Q: What does PBEsol on HSE06 geometries give for the Hᵢ-Ti_Hf associate in polar orthorhombic HfO₂ in Pca2₁ (charge -3, spin 1, about C1 symmetry, nucleus: Hf with 7 O at 2.05 to 2.22 Å, 3.46 Å from the atom with the most spin) (remark: hardly checked against measurements for such a metal; the electron may be partly the host's own; the isotropic part lacks core polarization)?
A: The ¹⁷⁷Hf isotropic hyperfine parameter a_iso is 7.00 MHz and the axial part (A∥ − A_iso)/2 of the ¹⁷⁷Hf hyperfine tensor is -0.24 MHz.